GaMgSn (P-1) | DFT-r2SCAN | reflectance (450 nm) 67 % | reflectance (550 nm) 74 % | reflectance (633 nm) 75 % | reflectance (650 nm) 75 %
MnO8Sc2U (Cmmm) | r2SCAN+U | distance to the next valence band of its spin 0.09 eV
Br10NRe2Tl3 (I4/mmm) | r2SCAN+rVV10 | field gradient Vzz (Re) -22.2 ×10²¹ V/m² | field gradient's asymmetry (Re) 0.01 | quadrupole coupling size (Re) 1041 MHz | highest NQR line (Re) 312 MHz | field gradient Vzz (N) -5.42 ×10²¹ V/m² | field gradient's asymmetry (N) 0.00
LiFe(SO4)2 (P21) | r2SCAN+U | distance to the next valence band of its spin 0.01 eV
F7PbSb (P-1) | r2SCAN+rVV10 shifted to the HSE06 gap | onset of direct absorption at 1 per μm 5.90 eV | computed onset above band gap 0.38 eV | onset of direct absorption at 10 per μm 6.36 eV | direct absorption at 589 nm 0.00 per μm | efficiency of an ideal solar cell 0.5 μm thick by direct absorption 0.0 %
ClO4PU (Cmcm) | DFT-HSE06 | sizes of the largest moments within atomic spheres (U) 1.68 μB
AgSbSeTe (Cm) | r2SCAN+rVV10 | absorption of a small sphere in water (400 to 700 nm) 18 μm²/μm³ | absorption of a small sphere in water (700 to 1350 nm) 3.0 μm²/μm³
BaGeSrZn (F-43m) | DFT-r2SCAN | permittivity at 633 nm (ε1) -1.7 | permittivity at 633 nm (ε2) 17
Tl2NpGeS4 (P2/m) | DFT-HSE06 | computed band gap 1.2 eV
Na2O6SnTe (P2_1/c) | DFT-r2SCAN | nearest neighbours (Te–O) 1.92 Å | nearest neighbours (Sn–O) 2.05 Å | nearest neighbours (Na–O) 2.30 Å
C18H16FNO (P2_1) | r2SCAN+rVV10 | mean Bader charge (C) 0.06 e | mean Bader charge (H) 0.05 e | mean Bader charge (O) -0.74 e | mean Bader charge (N) -0.55 e | mean Bader charge (F) -0.70 e
AuNSr3 (Pm-3m) | r2SCAN+rVV10 | electrons per atom (filled shells, Au 5d) 9.9 | band centre from the Fermi level (filled shells, Au 5d) -4.29 eV | electrons per atom (filled shells, N 2p) 4.9 | band centre from the Fermi level (filled shells, N 2p) -1.62 eV
delafossite AgCoO2 (R-3m) | r2SCAN+U | electrons per atom (filled shells, Ag 4d) 9.7 | band centre from the valence band top (filled shells, Ag 4d) -3.47 eV | electrons per atom (filled shells, Co 3d) 7.2 | band centre from the valence band top (filled shells, Co 3d) -2.21 eV | electrons per atom (filled shells, O 2p) 5.0 | band centre from the valence band top (filled shells, O 2p) -3.90 eV
BMo2Ru6 (Fm-3m) | DFT-r2SCAN | permittivity at 633 nm (ε1) -13 | permittivity at 633 nm (ε2) 46
N3Na2Np (C2/m) | DFT-r2SCAN | volume 14 Å³ per atom
In9Pd4Tb11 (Cmmm) | DFT-r2SCAN | hydrostatic bulk modulus 70.8 GPa
CeP2RbS6 (P2_1/c) | r2SCAN+rVV10 | magnetic moment 0.1 μB per atom
D023-Al3V | DFT-r2SCAN | mean Bader charge (V) 0.01 e | mean Bader charge (Al) 0.00 e
Cs8At3Br4 (C2/m) | r2SCAN+rVV10 | mean Bader basin volume (Cs) 46.1 Å³ | mean Bader basin volume (At) 67.9 Å³ | mean Bader basin volume (Br) 52.6 Å³
Cs3F9Hg2K (P-3m1) | DFT-r2SCAN | site moments (Hg) 0.17 μB
Cs3Sn4Zn (Pmmn) | DFT-r2SCAN | resistivity times mean free path along worst axis 515 ×10⁻¹⁶ Ω m²
BaNa2S4Sn (I-42m) | r2SCAN+rVV10 | electron density of states mass 0.42 m_e | effective density of conduction states at 300 K 6.8e+18 per cm³ | distance to the next conduction band 0.85 eV | hole mass 1.5 m_e | hole density of states mass 1.6 m_e | effective density of valence states at 300 K 5.3e+19 per cm³
IrLa6NRh2 (R3) | DFT-r2SCAN | states at the Fermi level 0.37 per eV per atom
CrF5Sr (P2_1/c) | r2SCAN+U | largest spin moment within a sphere 2.36 μB | best other order less best altermagnet 0.0 meV per magnetic atom